DFT results

At the vdW-DF3-opt1 level, Nb₄ZnC₂As [Amm2] shows a mean density of states in a window of roughly ±0.4 eV centred on EF of 0.363 states/eV per atom.